- Bi₂ScSbTe₆ [Cm, #8], two-dimensional crystal, layer count 2: PBE+D3(BJ) ⟨d_NN⟩ 2.969 Å, thickness between the outermost atoms 17.56 Å, average interlayer spacing 10.15 Å